When a neutral Si vacancy defect (site 1 of 5) in Si5Ge3Sn2 [Imm2] (supercell size: 30 atoms, reference: pure elements) is calculated with PET-OMAD-S (machine-learned potential), the defect formation enthalpy ΔH_f is 1.4 eV.

We ran DFT-r2SCAN on Sb at the Pt position in fluorite-type PtAl2 [Fm-3m] (1 of 16 replaced) and found that its energy of substitution is 2.5 eV.